Within r2SCAN with independent particles and HSE06's gap, where absorption reaches 1 per μm, monoclinic Ag2Al2TeSe3 (space group C2, no. 5) is found to have a photon energy at which absorption reaches 1 per μm of 2.38 eV.
Within r2SCAN with independent particles and HSE06's gap, where absorption reaches 1 per μm, tetragonal BaMnBiF (space group P4/nmm, no. 129) (gap: HSE06, wavelength: 193, thickness: 500) is found to have a photon energy at which absorption reaches 1 per μm of 1.44 eV.
orthorhombic ScAl3N4 (space group Amm2, no. 38) was studied in r2SCAN with independent particles and HSE06's gap, where absorption reaches 1 per μm (remark: by direct transitions alone, 0.64 eV above the indirect gap), where its photon energy at which absorption reaches 1 per μm equals 4.79 eV.
Within r2SCAN with independent particles and G0W0's gap, where absorption reaches 1 per μm, LiGaS2 (space group Pna21) (gap: G0W0, wavelength: 589, thickness: 500) is found to have a photon energy at which absorption reaches 1 per μm of 4.95 eV.
β-NaFeO2-type ZnGeN2 was studied in r2SCAN with independent particles and HSE06's gap, where absorption reaches 1 per μm, where its photon energy at which absorption reaches 1 per μm equals 3.34 eV.
monoclinic Sr2Hf3O8 (space group C2/m, no. 12) (gap: own, wavelength: 589, thickness: 500) was studied in r2SCAN with independent particles and r2SCAN's gap, where absorption reaches 1 per μm (remark: by direct transitions alone, 0.30 eV above the indirect gap), where its photon energy at which absorption reaches 1 per μm equals 5.15 eV.
Within r2SCAN with independent particles and HSE06's gap, where absorption reaches 1 per μm, tetragonal MgZrN2 (space group I4_1/amd, no. 141) (remark: 1.03 eV above the gap) is found to have a photon energy at which absorption reaches 1 per μm of 2.64 eV.
Within r2SCAN with independent particles and HSE06's gap, where absorption reaches 1 per μm, Zn2PN3 (space group Cmc21) (gap: HSE06, wavelength: 589, thickness: 500) (remark: by direct transitions alone, 0.88 eV above the indirect gap) is found to have a photon energy at which absorption reaches 1 per μm of 5.05 eV.
Within r2SCAN+rVV10 with independent particles and HSE06's gap, where absorption reaches 1 per μm, triclinic Cu6Zn3As4S12 (space group P1, no. 1) is found to have a photon energy at which absorption reaches 1 per μm of 1.80 eV.
Within r2SCAN+rVV10 with independent particles and HSE06's gap, where absorption reaches 1 per μm, tetragonal Ca2HgCdS4 (space group I-42m, no. 121) (remark: by direct transitions alone, 0.13 eV above the indirect gap) is found to have a photon energy at which absorption reaches 1 per μm of 2.71 eV.
trigonal CaAlSiH (space group P3m1, no. 156) was studied in r2SCAN+rVV10 with independent particles and HSE06's gap, where absorption reaches 1 per μm (remark: by direct transitions alone, 0.83 eV above the indirect gap), where its photon energy at which absorption reaches 1 per μm equals 1.69 eV.
Within r2SCAN with independent particles and G0W0's gap, where absorption reaches 1 per μm, Sr2MgWO6 (space group I4/m) (gap: G0W0, wavelength: 365, thickness: 500) is found to have a photon energy at which absorption reaches 1 per μm of 5.28 eV.
Within r2SCAN with independent particles and G0W0's gap, where absorption reaches 1 per μm, Mg3HgTe4 (space group P-43m) is found to have a photon energy at which absorption reaches 1 per μm of 2.51 eV.
Within r2SCAN with independent particles and r2SCANh's gap, where absorption reaches 1 per μm, monoclinic Cs2Ti5O11 (space group C2/m, no. 12) (gap: own, wavelength: 589, thickness: 500) is found to have a photon energy at which absorption reaches 1 per μm of 4.35 eV.
Within r2SCAN with independent particles and HSE06's gap, where absorption reaches 1 per μm, orthorhombic Na5AsS4Br2 (space group Amm2, no. 38) (remark: 0.56 eV above the gap) is found to have a photon energy at which absorption reaches 1 per μm of 3.79 eV.
Within r2SCAN+rVV10 with independent particles and HSE06's gap, where absorption reaches 1 per μm, rhombohedral HfH2Te (space group R3m, no. 160) (gap: HSE06, wavelength: 1550, thickness: 500) (remark: by direct transitions alone, 0.53 eV above the indirect gap) is found to have a photon energy at which absorption reaches 1 per μm of 1.31 eV.
Within r2SCAN+U with independent particles and r2SCAN+U's gap, where absorption reaches 1 per μm, monoclinic Cu2CoB2O6 (space group P2_1/c, no. 14) is found to have a photon energy at which absorption reaches 1 per μm of 1.93 eV.
monoclinic KTaOBr4 (space group C2, no. 5) was studied in r2SCAN with independent particles and HSE06's gap, where absorption reaches 1 per μm, where its photon energy at which absorption reaches 1 per μm equals 3.45 eV.
orthorhombic Sr2Sn (space group Pnma, no. 62) was studied in r2SCAN with independent particles and HSE06's gap, where absorption reaches 1 per μm (remark: 0.56 eV above the gap), where its photon energy at which absorption reaches 1 per μm equals 0.82 eV.
Sr2Cu(PO4)2 (space group C2/m) was studied in r2SCAN+U with independent particles and r2SCAN+U's gap, where absorption reaches 1 per μm (remark: by direct transitions alone, 0.07 eV above the indirect gap), where its photon energy at which absorption reaches 1 per μm equals 2.55 eV.
Within r2SCAN with independent particles and G0W0's gap, where absorption reaches 1 per μm, tetragonal Ga4SnSb2Se (space group I-42m, no. 121) is found to have a photon energy at which absorption reaches 1 per μm of 0.68 eV.
CuV5O12 (space group C2/m) was studied in r2SCAN+U with independent particles and r2SCAN+U's gap, where absorption reaches 1 per μm, where its photon energy at which absorption reaches 1 per μm equals 0.56 eV.
Within r2SCAN+U with independent particles and r2SCAN+U's gap, where absorption reaches 1 per μm, orthorhombic CuB4O7 (space group Cmcm, no. 63) (remark: by direct transitions alone, 0.20 eV above the indirect gap) is found to have a photon energy at which absorption reaches 1 per μm of 2.66 eV.
Within r2SCAN with independent particles and HSE06's gap, where absorption reaches 1 per μm, MgSn(BO3)2 (space group R-3) (remark: by direct transitions alone, 0.12 eV above the indirect gap) is found to have a photon energy at which absorption reaches 1 per μm of 6.02 eV.